Computed values

| compound | space group | theory | remark | enthalpy of mixing ΔH_mix from the P42/mnm end members BeO and BeS [meV atom⁻¹] |
|---|---|---|---|---|
| Be4S3O | Amm2, no. 38 | r2SCAN meta-GGA | doubtful: the cell and its end members may not have kept one structure | 200.5 |